DFT results

rev-vdW-DF2 gives substitutional Ga at the Co site 3.0 Å below the Co/Si-terminated CoSi(100) surface (remark: metastable, as a structure with a displaced host atom lies lower) a height of the gallium atom over the uppermost atoms of the pristine surface of -2.84 Å, an off-site displacement of Ga of 0.23 Å, a r(Ga–nearest Co) of 2.48 Å, a r(Ga–nearest Si) of 2.49 Å, a partial charge on Ga from Bader analysis of 0.33 e and a maximum atomic displacement d_max in the host of 0.41 Å.
LAK on r2SCAN geometries gives a Ga atom (with a share of the trapped electrons; neighbours O at 1.80, 1.88 and 1.91 Å; nearest metal In at 2.87 Å; 1.67 Å from the defect) at an O vacancy (charge 0; the missing O was bonded to 2 In, 1 Ga and 1 Zn; nearest metals Ga at 1.7 Å, In at 2.1 Å, In at 2.4 Å, Zn at 2.7 Å and Zn at 2.9 Å) in amorphous In-Ga-Zn-O (In:Ga:Zn = 2:1:3) (remark: such values missed their lab check; a learned potential made the glass; it may ionize in a larger cell) a ⁷¹Ga quadrupole coupling constant (C_Q) of -13.8 MHz and an asymmetry η_Q of the quadrupole coupling tensor of 0.47.
r2SCAN+rVV10 gives the reaction Ru(chd)(CO)3 → Ru(CO)3* + chd* (Ru(chd)(CO)3 = tricarbonyl(1,3-cyclohexadiene)ruthenium) on bare Mo(110) (1.12 nm² cell) (remark: not checked against measurements) a reaction energy from the separated reactants to the adsorbed products, with the surface annealed of -6.16 eV.
r2SCAN+rVV10 predicts that a C atom (in C8H10O2Ru; bonded to O and Ru; one of 2 alike) of the adsorbed product of the step Ru(dmbd)(CO)3 → Ru(dmbd)(CO)2* + CO (dmbd = 2,3-dimethylbutadiene) on β-Si₃N₄(0001) slab terminated by 6.0 NH₂ and 6.0 NH per square nanometer of surface (coverage 0.67 per nm²) (remark: the product may have lower forms) has a length of the C–O bond of 1.16 Å, a length of the C–Ru bond of 1.87 Å and a height z (z = 0 at the top heavy atom of the adsorbate-free surface) of 2.1 Å.
r2SCAN+rVV10//rev-vdW-DF2 gives the reaction Rh(MeCp)* + O* → Rh* + cyclo[C(CH3)(O)CHCHCHCH]* on Rh(211) (remark: this method puts whole depositions too far uphill; the slab's lower magnetic state isn't used) a reaction energy at infinite separation of the adsorbed species of 1.04 eV.
LAK predicts that iridium(IV) oxide (IrO₂) (space group P4₂/mnm) (remark: not checked against measurements) has a ballistic conductance per unit area across the (001) plane of 0.515 ×10¹⁵ S/m², a ballistic conductance per unit area across the (100) plane of 0.688 ×10¹⁵ S/m², a ballistic conductance per unit area across the (110) plane of 0.650 ×10¹⁵ S/m², a ballistic conductance per unit area across the (101) plane of 0.575 ×10¹⁵ S/m², a ballistic conductance per unit area across the (111) plane of 0.606 ×10¹⁵ S/m² and an average Sharvin conductance per unit area over all plane orientations of 0.626 ×10¹⁵ S/m².
r2SCAN+rVV10 predicts that zinc blende AlN with Ca on 8.33% of the cation sites and O on 8.33% of the anion sites (stress-free, one quasi-random Al44Ca4N44O4 cell) (remark: not checked against measurements) has an energy referenced to the wurtzite polymorph of 47.1 meV per formula unit.
r2SCAN+rVV10 predicts that the reaction Si-O + HF → Si-F + H-O of one molecule with one Si-O bond in amorphous SiO2 of ordinary density, built by bond switching (at one 1.62 Å bond picked for a low transition state, with the attacked Si bonded to 4 O, and the leaving O to 2 Si at an angle of 122° to the bond) (remark: this method missed its lab check on reaction energies; the glass is a bond-switching model; the attacked bond doesn't fully break) has a product-state energy with the free molecule plus empty glass as the zero of energy (negative = more stable) of -0.60 eV.
transition-state theory on HSE06-D3(BJ)//r2SCAN+rVV10 gives the reaction O-H* + Hf(MeCp)2Me(OMe) → O-Hf(MeCp)2(OMe)* + CH4 (Hf(MeCp)2Me(OMe) = methoxo(methyl)bis(methylcyclopentadienyl)hafnium) on amorphous HfO₂ with 6.7 OH/nm² (1.19 nm² cell, gas at 10 Pa) (remark: r2SCAN+rVV10 missed its lab check on sticking probabilities; a lower path may exist; one patch of a glass that a learned potential made; with estimated vibrations) an Arrhenius activation energy of the reaction from the adsorbed state at 250 °C of 1.10 eV, a decadic logarithm of the rate coefficient in s⁻¹ for reaction out of the adsorbed state at 250 °C of 0.0, a log10(k_rev/s⁻¹) at 250 °C of -8.7 and a decadic logarithm of the reaction probability per incident molecule at 250 °C of -2.3.
RPBE//rev-vdW-DF2 gives the (102) surface plane of dinickel silicide (Ni₂Si) (space group Pnma) (outer planes as cut: Ni/Si/Si/Si at depths of 0.0/0.2/0.3/0.4 Å, axes: 5.0 × 3.7 × 7.0 Å) (remark: not checked against measurements) a specific surface energy (at mid-range chemical potentials) of 1.70 J/m².
rev-vdW-DF2 predicts that O_ad on IrSi(011) (Si termination) (axes b < a < c, 1.3 O atoms/nm², most stable site) (remark: this method missed its lab check on pure metals) has a ΔE_O = E(O*) − E(*) − [E(H₂O, gas) − E(H₂, gas)] of 0.05 eV.
HSE06-D3(BJ)//r2SCAN+rVV10 gives a neutral Ga atom on Si's site in Cl-covered Si(001)-2×1 (2.36 nm² cell) (remark: r2SCAN+rVV10 missed its lab check; its electronic state is in doubt) an energy change on moving the atom from the ninth to the sixth layer of -0.02 eV and a segregation energy from the ninth atomic layer to the top atomic layer, with that site's Cl gone to the gas as ½ Cl2 (negative if favourable) of 1.29 eV.
ωB97M-V//ωB97X-D3(BJ) gives the gas-phase dissociation Hf(NMe2)(OH)⁻ → Hf(OH)⁻ + NMe2 (remark: not checked against measurements; an electronic state is unsure) a D(0 K) of 4.05 eV.
r2SCAN gives an O atom (neighbours In at 2.03 Å (which has 4 O), In at 2.07 Å (5 O), In at 2.18 Å (6 O); 3.32 Å from the defect) at an O vacancy (charge +1; the missing O was bonded to 2 In and 2 Zn; nearest metals In at 1.9 Å, In at 2.2 Å, Zn at 2.4 Å, Zn at 3.1 Å and Zn at 3.6 Å) in amorphous InGaZnO4 of low density (5.53 g/cm³) (remark: not checked against measurements; a learned potential made the glass; this form is never the stable one in HSE06) a ¹⁷O a_iso of -17.6 MHz, a smallest-magnitude principal value of the ¹⁷O hyperfine tensor of -8.2 MHz, a ¹⁷O hyperfine principal value (intermediate in magnitude) of -8.7 MHz and a largest-magnitude principal value of the ¹⁷O hyperfine tensor of -35.9 MHz.
transition-state theory on PBE0-D3(BJ) predicts that the gas-phase reaction WBr5 + NH3 → WBr4(NH2) + HBr (remark: not checked against measurements; spin-orbit coupling is treated only roughly; the barrier from the reactants' complex may be much higher) has a log10 of the pseudo-first-order rate constant in s⁻¹ at 100 Pa of co-reactant and 200 °C of 0.1, a log10 of the pseudo-first-order rate constant in s⁻¹ at 100 Pa of co-reactant and 300 °C of 0.5 and a log10 of the pseudo-first-order rate constant in s⁻¹ at 100 Pa of co-reactant and 400 °C of 0.8.
r2SCAN predicts that off-center B on Ta's site in tantalum disilicide (TaSi₂) (space group P6₂22) (remark: not checked against measurements) has a defect formation energy relative to the lowest-energy B site at the Ta-rich limit where a native defect becomes spontaneous of 5.68 eV, a defect formation energy relative to the lowest-energy B site at the Si-rich limit where a native defect becomes spontaneous of 0.27 eV and a ΔE_f relative to the most stable B site (midpoint chemical potentials) of 2.57 eV.
r2SCAN+rVV10 gives Al(OiPr)3 adsorbed on hydroxylated α-Al2O3(0001), with 15.3 bridging OH per nm² (coverage 0.73 per nm², intact) a surface preparation energy (distortion to the adsorption geometry) of 0.61 eV, a deformation energy of the adsorbate of 1.07 eV, an adsorbate-surface interaction energy relative to the deformed fragments of -4.68 eV and a nonlocal dispersion contribution to the adsorption energy of -0.78 eV.
r2SCAN + defect scattering theory gives interstitial Cl in Al3Hf (space group I4/mmm) (D022 structure) (remark: not checked against measurements; a host atom left its site as it relaxed) a direction-averaged residual resistivity per atomic percent in the dilute limit of 23.6 μΩ cm per at.%, a Δρ_0,a/c in the dilute limit of 23.1 μΩ cm per at.% and a c-axis residual resistivity per atomic percent in the dilute limit of 24.6 μΩ cm per at.%.
PBEsol ΔSCF on HSE06 geometries gives an O atom (bonded to 1 Al at 1.74 Å, 1 Zn at 2.04 Å and 1 In at 2.12 Å; 2.7 Å from the defect's centre; 0.7 Å into the amorphous In3GaZn2O8 from the interface) at an O vacancy (charge +2; 2.8 Å into the amorphous In3GaZn2O8 from the interface) in a stack of amorphous Al₂O₃ on an amorphous In₃GaZn₂O₈ substrate (remark: atoms' shifts narrowly missed their lab check; one small model of the interface; includes a wider rearrangement of the stack; atoms move off their sites) an O 1s CLS vs. mean BE inside defect-free a-In₃GaZn₂O₈ of 0.16 eV, an initial-state contribution to the O 1s core-level shift relative to the mean line position inside defect-free amorphous In₃GaZn₂O₈ of -0.40 eV and a screening contribution to the O 1s binding-energy shift with respect to the average inside the a-In₃GaZn₂O₈ without the defect of 0.56 eV.
binary-encounter-Bethe (BEB) theory on Hartree-Fock orbitals with an ωB97M-V threshold gives gaseous ZnH(iPr) (name: hydrido(isopropyl)zinc) (remark: not checked against measurements) a total electron-impact ionization cross section at 10 eV of 0.184 Å², a total electron-impact ionization cross section at 12 eV of 0.551 Å², a total electron-impact ionization cross section at 15 eV of 1.71 Å², a total electron-impact ionization cross section at 20 eV of 4.24 Å², a total electron-impact ionization cross section at 30 eV of 7.86 Å² and a total electron-impact ionization cross section at 50 eV of 10.9 Å².
PBEsol ΔSCF on r2SCAN geometries predicts that a substitutional Sb impurity at the Si site (SbSi) in sinoite (disilicon dinitride oxide) (charge -1, atom: N with 2 Si at 1.68 to 1.70 Å and 1 Sb at 2.07 Å, 2.1 Å from the defect) (remark: such values missed their lab check) has a ΔBE(N 1s) vs. defect-free bulk of -1.37 eV.
rev-vdW-DF2 gives F in place of one Si atom in the top plane of the Mo/Si-terminated tetragonal MoSi2(110) surface (F relaxes off the site) a height of the fluorine atom over the uppermost atoms of the pristine surface of 1.38 Å, an off-site displacement of F of 2.30 Å, a r(F–nearest Si) of 1.80 Å, a partial charge on F from Bader analysis of -0.85 e and a maximum atomic displacement d_max in the host of 0.12 Å.
RPBE//rev-vdW-DF2 gives the reaction Ru(CH2CHCHCH2)(PhEt)* → Ru(cyclo[C(CH2CH2)CHCHCHCHCH])(CH2CHCHCH2)* + H* on Ru(10-15) (PhEt: ethylbenzene) (remark: DFT didn't follow the whole path; further bonds break past the saddle) a reaction barrier measured from the adsorbed reactant of 1.14 eV and an apparent activation energy relative to the gas-phase reactant of -0.61 eV.
optB88-vdW//rev-vdW-DF2 predicts that loss of one H atom from adsorbed MoO(OH)Cl₂ to the surface, forming MoO₂Cl₂* and H*, on Si-terminated Mo₃Si(110) (remark: the same calculation in rev-vdW-DF2 missed its lab check) has a reaction barrier measured from the adsorbed reactant of 1.08 eV.